DFT results

## RuO(MeCp) adsorbed on Ru(0001)
rev-vdW-DF2 results
net charge of the adsorbed species by Bader analysis: -0.49 e
work function change upon adsorption at one adsorbate per 1.02 nm²: -1.13 eV
ω_max of the adsorbate (harmonic): 3147 cm⁻¹

## Mo(cyclo[C(CHCH3)CHCHCHCHCH])(PhEt) adsorbed on Mo(110) precovered with 4.6 CN per nm², 1.75 nm² cell, PhEt: ethylbenzene
rev-vdW-DF2 results
net charge of the adsorbed species by Bader analysis: -0.96 e
ΔWF on adsorption: -0.97 eV
ω_max of the adsorbate (harmonic): 3090 cm⁻¹